DFT results

r2SCAN, for the best-conducting or the mean polarisation run on Li₂PtSi (F4̄3m, No. 216) (remark: above a zero of ε1 at 3.16 eV that is too damped to count) finished: lowest plasmon energy ħω_p (highest-conductivity or averaged polarization) = 17.73 eV
r2SCAN+rVV10 run on Cs₂SnTe₄Zr (Ama2, No. 40) finished: ΔE_f = -0.95 eV per atom
DFT (PBE) run on As₂CeKNi₂ (P3̄m1, No. 164) finished: ΔE_f = -0.69 eV per atom
Boltzmann equation in PET-MAD, on a structure that the potential relaxed and DFT didn't run on BiRbSr (P4/nmm, No. 129), temperature: 300 finished: wave-like tunneling fraction of κ_L at 300 K from the Boltzmann transport equation with a machine learning potential = 7 %, τ_4ph⁻¹/τ_tot⁻¹ for heat-carrying phonons at T = 300 K (machine-learned potential, Boltzmann equation) = 12 %, phonon MFP at 50% of cumulative κ_L at 300 K from the Boltzmann transport equation with an MLIP = 4.7 nm
r2SCAN+rVV10, averaged at 300 K run on InGa3AsP3 (Amm2) finished: average hole effective mass = 0.29 m_0
r2SCAN+U run on CoMg₂MoO₆ (R3, No. 146) finished: density = 4.74 g cm⁻³, ΔE vs. competing phases = 45 meV per atom
r2SCAN+D4 run on GeTe₄Th (Cmc2₁, No. 36) finished: density = 6.59 g cm⁻³, ΔE vs. competing phases = 32 meV per atom
r2SCAN meta-GGA run on Ga₂₅N₂₅Na₉ (P3m1, No. 156) (remark: the magnetic order is undecided) finished: maximum on-site magnetic moment = 0.13 Bohr magnetons, μ_0M_s = 0.01 T, Fermi-level spin polarization magnitude = 5 %, energy by which FM order is favored over the best competing order = 4 meV per magnetic atom
r2SCAN meta-GGA run on potassium oxide (P4/nmm, No. 129) finished: ΔE_f = -1.10 eV per atom [lab value: K2O (Fm-3m): formation enthalpy -361.5 kJ/mol (298 K)]
r2SCAN meta-GGA run on NiSeS (Pmn21) finished: ΔE_f = -0.35 eV per atom
r2SCAN+rVV10 run on sodium peroxide (Cmce, No. 64) finished: calculated direct gap E_g^dir = 3.35 eV
r2SCAN+U+rVV10 run on CrBO3 (R-3c) finished: DOS effective mass of electrons m_de = 5.31 m_0, minimum energy separation to the next conduction band for states near the CBM = 0.00 eV, lightest principal electron mass = 1.96 m_0, heaviest principal electron mass = 2.53 m_0, CB to CB+1 separation ΔE at the CBM k-point = 0.23 eV, hole density-of-states effective mass = 4.97 m_0